r2SCAN+rVV10 gives LaRh2(100) on top of Ir3Si4(100) a work of separation of 4.13 J/m², a shortest distance across of 2.26 Å and a contact potential of -0.68 eV.